{"formula": "a-InGaZnO4 at a low density of 4.75 g/cm³", "case": "Zn atom (bonded to 4 O; 2.47 Å from the defect) at interstitial H (charge +1; as a hydroxyl; nearest metals Zn at 2.5 Å, Ga at 2.6 Å, Zn at 2.6 Å, In at 2.6 Å and In at 2.8 Å)", "xc": "r2SCAN", "remark": "not checked against measurements; a learned potential made the glass; without the cell's charged background, about 0.2 eV higher per unit of positive charge; with the core hole its sign may differ", "initial-state Zn 1s core-level binding energy shift relative to the Zn average in the defect-free film [eV]": 0.45, "Zn 1s binding energy shift without final-state effects, relative to the same atom in the absence of the defect [eV]": 0.32}